Calculated properties

| Formula | Space group | Functional | Calculated band gap [eV] |
|---|---|---|---|
| monoclinic Bi₂GaZnHg | P2/m | revTPSS | 0.00 |